{"compound": "SiH2Cl2* scission to SiH2Cl* + Cl* on Si-terminated CoSi2 (111) precovered by 9.0 Cl nm⁻²", "system": "A = 1.12 nm²", "method": "rev-vdW-DF2", "remark": "this method missed its lab check on clean surfaces' barriers; the barrier may be too high, as the path starts above the reactants' lowest state; may include a further rebuilding of the surface", "apparent activation energy relative to the gas-phase reactant [eV]": 3.06}
{"compound": "AlH(CH3)2* → AlH(CH3)* + CH3* on Cp-precovered (3.7 nm⁻²) Al/Ni-terminated NiAl(110)", "system": "A = 1.64 nm²", "method": "RPBE//rev-vdW-DF2", "remark": "the barrier may be far too high, as the path may not begin at the reactant's lowest pose; any barrier to entering the layer is left out", "apparent activation energy relative to the gas-phase reactant [eV]": 0.76}
{"compound": "reaction Rh(Me-amd)(CO)2* → Rh(CO)2* + Me-amd* on Rh(111) precovered with 10.2 H per nm²", "system": "1.57 nm² cell, Me-amd: N,N'-dimethylacetamidinate", "method": "rev-vdW-DF2", "remark": "this method missed its lab check on clean surfaces' barriers; the barrier may be far too high, as the path may not begin at the reactant's lowest pose; DFT didn't follow the whole path", "apparent activation energy relative to the gas-phase reactant [eV]": -2.93, "change in transition-state energy from the clean surface, with both energies relative to the gas [eV]": 0.36}
{"compound": "the reaction CH3OH* → CH3O* + H* on Ir(111) precovered with 1.9 (EtCp) per nm²", "system": "1.61 nm² cell", "method": "rev-vdW-DF2", "remark": "this method missed its lab check on clean surfaces' barriers; any barrier to entering the layer is left out", "apparent activation energy relative to the gas-phase reactant [eV]": 0.06}
{"compound": "MoCl5* dissociation to MoCl4* + Cl* on CO/Mo(321) with 7.2 CO species/nm²", "system": "A = 1.11 nm²", "method": "r2SCAN+rVV10//rev-vdW-DF2", "remark": "the same calculation in rev-vdW-DF2 missed its lab check on clean surfaces' barriers; the layer rearranges into a higher form than its reference, and a lower one may exist; any barrier to entering the layer is left out", "apparent activation energy relative to the gas-phase reactant [eV]": -4.48}
{"compound": "H2O* dissociation to OH* + H* on CH2CHCH2/Ru(0001) with 2.9 CH2CHCH2 species/nm²", "system": "A = 1.02 nm²", "method": "rev-vdW-DF2", "remark": "this method missed its lab check on clean surfaces' barriers; any barrier to entering the layer is left out", "apparent activation energy relative to the gas-phase reactant [eV]": 0.14}
{"compound": "the reaction NiCp(NO)* → Ni(cyclo[CCHCHCHCH])(NO)* + H* on Ni/Si-terminated NiSi(111) precovered with 5.2 CH3 per nm²", "system": "1.16 nm² cell", "method": "optB88-vdW//rev-vdW-DF2", "remark": "the same calculation in rev-vdW-DF2 missed its lab check on clean surfaces' barriers; the barrier may be too high, as the path starts above the reactants' lowest state; the layer rearranges into a higher form than its reference, and a lower one may exist", "apparent activation energy relative to the gas-phase reactant [eV]": 0.96, "change in transition-state energy from the clean surface, with both energies relative to the gas [eV]": 2.05}
{"compound": "the reaction SiH3N(CH3)2* → N(CH3)2* + SiH3* on Si-terminated C54-TiSi2(111) precovered with 1.7 C6H6 per nm²", "system": "1.82 nm² cell", "method": "rev-vdW-DF2", "remark": "this method missed its lab check on clean surfaces' barriers; the barrier may be too high, as the path starts above the reactants' lowest state; any barrier to entering the layer is left out", "apparent activation energy relative to the gas-phase reactant [eV]": -0.70}
{"compound": "dissociation of adsorbed SiH3Cl into adsorbed SiH3 and Cl on F-covered, Si-terminated tetragonal MoSi2(112) (16.9 F nm⁻²)", "system": "A = 1.24 nm²", "method": "rev-vdW-DF2", "remark": "this method missed its lab check on clean surfaces' barriers; the layer has a lower arrangement that the search missed; the surface itself rearranges; may include a further rebuilding of the surface", "apparent activation energy relative to the gas-phase reactant [eV]": 2.58, "change in transition-state energy from the clean surface, with both energies relative to the gas [eV]": 2.57}
{"compound": "Ta(CH3)3Cl2* → Ta(CH3)3Cl* + Cl* step on Si-terminated TaSi2(10-12) at a CH3 precoverage of 6.5 nm⁻²", "system": "A = 1.53 nm²", "method": "rev-vdW-DF2", "remark": "this method missed its lab check on clean surfaces' barriers; the saddle has no imaginary mode on a rigid slab; the surface itself rearranges; the layer rearranges into a higher form than its reference, and a lower one may exist", "apparent activation energy relative to the gas-phase reactant [eV]": 1.33}